Simulation summary

We ran HSE06-D3(BJ)//r²SCAN+rVV10 on the reaction O-H* + GaCl3 → O-GaCl2* + HCl at a full inhibitor layer of (dimethylamino)trimethylsilane (bound by SiMe3(NMe2) + H* → SiC3H9* + C2H7N; 2.7 per nm²), less one molecule per cell, on amorphous Al₂O₃ with 7.2 OH/nm² (supercell area of 1.11 nm²) (remark: not checked against measurements; one patch of a glass that a learned potential made; the slab has a lower form) and found that its reaction energy from the separated reactants to the separated products is -1.30 eV. We ran LAK on indium triphosphide (R3̄m) (r²SCAN geometry) (remark: its Fermi surface is small, so slight doping could change this greatly) and found that its (ρ₀λ)_a, constant mean free path is 164 ×10⁻¹⁶ Ω m², its ρ₀λ product along c (constant mean free path approximation) is 146 ×10⁻¹⁶ Ω m² and its product of bulk resistivity and electron mean free path ρ_0λ (constant λ, conductivity averaged over directions) is 157 ×10⁻¹⁶ Ω m². We ran r²SCAN+rVV10//rev-vdW-DF2 on the reaction Ru(C6H6)* + O* → Ru* + cyclo[CH(O)CHCHCHCHCH]* on Ru(10-11) (remark: this method puts whole depositions too far uphill) and found that its energy change of the surface reaction, each species adsorbed on its own is 0.80 eV. We ran PBEsol on Ag₃O (P3̄1m) (r²SCAN geometry) (remark: it has a gap, or nearly one, in some functional, so may be no metal) and found that its ⟨v_F⟩ is 4.46 ×10⁵ m/s. We ran PBEsol on ZrO₂ (polar orthorhombic, No. 29) doped with In and Nb on 12.5% and 12.5% of the cation sites respectively (fully relaxed, one Zr₂₄In₄Nb₄O₆₄ SQS, uniform switching through the tetragonal P4_2/nmc structure) (remark: the same calculation in r2SCAN+rVV10 missed its lab check; real films switch at far lower fields) and found that its intrinsic E_c from the steepest slope of the path (forward) is 7.1 MV/cm and its backward-switching intrinsic E_c, from the steepest gradient of the energy–polarization path is 10.2 MV/cm. We ran PBE0-D3(BJ)//ωB97X-D3(BJ) on the gas-phase abstraction pathway from Nb(CH₃)₃Cl₂ + H to Nb(CH₃)₃Cl + HCl (remark: the same calculation in ωB97M-V missed its lab check on activation energies) and found that its enthalpy barrier at 298 K with respect to the free reactants on the doublet potential energy surface is 12.2 kJ/mol. When gaseous ZnMePh (name: methyl(phenyl)zinc) is calculated with r²SCAN-D4//ωB97X-D3(BJ) (remark: not checked against measurements; the ion is at best metastable), the electron affinity (adiabatic) is -0.20 eV and the vertical electron detachment energy of the anion is 0.61 eV. We ran LAK with a full core hole on r²SCAN geometries on an O atom (neighbours Ga at 1.88 Å (which has 4 O), Ga at 1.91 Å (4 O), In at 2.19 Å (5 O), In at 2.55 Å (6 O); 2.25 Å from the defect) at an O vacancy (charge +2; the missing O was bonded to 4 In and 1 Ga; nearest metals Ga at 2.2 Å, In at 2.2 Å, In at 2.4 Å, In at 2.5 Å and In at 2.6 Å) in amorphous indium-gallium oxide (3:1 In:Ga) (spectral broadening 1 eV, measured ZnO peak used as the energy calibration standard) (remark: not checked against measurements; a learned potential made the glass; includes a lasting rearrangement of the glass) and found that its σ_peak (O K-edge absorption, 1st of 3 peaks) is 1.12 Mb, its O K-edge absorption cross section at the 2nd of 3 peaks is 0.65 Mb and its O K-edge XANES intensity at the top of peak 3 of 3 (as a cross section) is 0.63 Mb. When interstitial P in cubic boron arsenide is calculated with G0W0@r²SCAN + r²SCAN relaxation energies (remark: a lower state may be missing; a charge may not be stable; not converged with the cell's size; not checked against measurements), the (+/0) charge transition level above the VBM is 0.78 eV. When gaseous CI3 (name: triiodomethyl radical) is calculated with ωB97M-V without VV10//ωB97X-D3(BJ), the dipole moment μ is 0.11 D. We ran r²SCAN+rVV10 on pseudomorphic Re on Ta(110) (remark: this method missed its lab check on wetting) and found that its differential formation energy per atom of monolayer 1, unstrained bulk metal reference (wetting if negative) is 0.06 eV, its energy per atom to add ML 2, referenced to strain-free bulk metal is 0.65 eV, its energy per atom to add ML 3, referenced to strain-free bulk metal is 0.12 eV, its formation energy of the first monolayer per unit area, from the bulk metal and the bare substrate is 0.12 J m⁻², its adsorption energy per atom of the first monolayer, free-atom reference (positive = exothermic) is 7.90 eV and its energy per film atom to move the first monolayer from on top of the substrate to just below its top layer is -0.45 eV. We ran rev-vdW-DF2 on the reaction (EtCp)* → cyclo[C(CHCH3)CHCHCHCH]* + H* on Si-terminated NiSi2(111) and found that its d_TS(C-H), breaking bond is 1.56 Å, its abs(ν_imag) at the TS, rigid slab is 638 cm⁻¹, its net atomic Bader charges summed over the adsorbate in the transition state is -1.07 e and its ZPE(TS) − ZPE(reactant state) is -0.17 eV.